DFT results

L12 AuPd3 was studied in PET-OMAD-S (machine-learned potential), where its elastic Debye temperature θ_D equals 228.7 K. Within DFT-PBEsol, the (010) surface of NiTiS2 (Imm2, no. 44) (film 16.9 angstroms in thickness) is found to have an E_vac − E_F of 4.92 eV. The (0001) surface of AlTi3 (P6_3/mmc, no. 194) (film 9.2 angstroms in thickness) was studied in WC, where its calculated band gap E_g equals 0.00 eV. Experiment gives bulk AlTi3 (P63/mmc) a band gap of 0 eV (metallic, no gap). maslovite (BiPtTe) was studied in DFT-PBEsol (remark: doubtful: it includes the strain energy of another functional's geometry), where its enthalpy of formation equals -0.26 eV/atom. Within DFT-PBEsol, the (110) surface of zinc-blende InSb (F-43m) (9.2 Å film) is found to have an E_surf of 0.43 J m-2. Mg6Te5Se (P31m) was studied in DFT-PBEsol, where its electron band mass equals 0.18 m0. F substituting for O (site 4 of 5) in AlPb2TaO6 (Pmm2) (8.33% F) was studied in mBJ (remark: doubtful), where its total spin moment per cell equals 0.083 Bohr magnetons and its maximum local spin moment equals 0.014 Bohr magnetons. The (100) surface of ordered Zr0.2Ti0.8N (C2/m, no. 12) (film 13.1 angstroms in thickness) was studied in DFT-r2SCAN, where its near-Fermi-level density of states (DOS, window half-width ≈ 0.2 eV) equals 0.339 states/eV per atom. An In_Ga^0 center in ordered In0.75Ga0.25P (P-43m, no. 215) (32-atom supercell, referenced to the pure elements) was studied in PET-OMat-S (machine-learned potential), where its formation energy E_f equals 0.29 eV. The (100) surface of WTaO4 (Cmmm, no. 65) (film 7.0 angstroms in thickness) was studied in DFT-PBEsol, where its E_vac − E_F equals 5.00 eV. Al5BO (C2, no. 5) was studied in MACE-MPA-0 (machine-learned potential), where its enthalpy of formation equals -0.43 eV/atom. A Cu_i^0 center in ordered Sn0.2Si0.8C (Cm, no. 8) (30-atom supercell, referenced to the pure elements) was studied in SevenNet-l3i5+D3(BJ) (machine-learned potential), where its formation energy E_f equals 3.07 eV. A V_W^0 center in WHfO5 (Pmma, no. 51) (periodic cell with 28 atoms) was studied in DFT-PBE, where its total spin moment per cell equals 6.002 Bohr magnetons and its maximum local spin moment equals 0.907 Bohr magnetons. Within DFT-r2SCAN, the (11-20) surface of InAlNSb (P3m1) (3.9 Å film) is found to have an electron affinity χ of 3.45 eV. Within DFT-PBEsol, HfZrN2 (C2/m) is found to have a minimum interatomic distance of 2.230 angstrom. A Se_Ge^0 center in a sheet of GeSSe (biaxial strain ε_∥ = -1%, cell size 36 atoms) was studied in DFT-HSE06 (remark: doubtful), where its ionization potential (IP) equals 6.17 eV.